Computed values

r2SCAN+rVV10 predicts that the (101) surface plane of O5SrV2 (space group Pmmn, no. 59) has a surface energy γ of 1.0 J/m².

r2SCAN+rVV10 predicts that Ba2SnTe3 (space group C2/c) has a Wulff shape elongation of 1.05, a Wulff shape flatness of 1.11, a relative area of the most exposed facet family in the Wulff construction of 37 %, a Wulff-shape surface energy Σγ_hkl A_hkl/ΣA_hkl of 0.35 J/m², a formation energy of a 5-nanometer particle of -1.333 eV/atom and a sphericity of the equilibrium crystal shape of 0.866.

vdW-DF-cx gives BiInTe (space group Pnma, no. 62) (remark: without spin-orbit coupling) a calculated electronic band gap of 0.1 eV.

r2SCAN+rVV10 gives InSiTe3 (space group P63/mcm) a magnetic moment of 0.0 μB per atom.

Experimentally, NbS2 (phase not stated) has a formation enthalpy of -356 kJ/mol, or -1.23 eV/atom (298.15 K). r2SCAN meta-GGA predicts that 2H-niobium disulfide (NM calculation) has a heat of formation of -1.2 eV/atom.

r2SCAN meta-GGA gives Dy5Zn3 (space group I4/mcm, no. 140) a density ρ of 8.33 g cm⁻³, a decomposition energy ΔEd (compound minus competing phases) of 47 meV/atom and a DOS at EF of 0.69 per eV per atom.

r2SCAN meta-GGA predicts that CIPS (CIPS) has a heat of formation of -0.4 eV/atom.

r2SCAN meta-GGA gives the (031) surface plane of HfIrV (space group Imma, no. 74) a work function φ of 4.0 eV.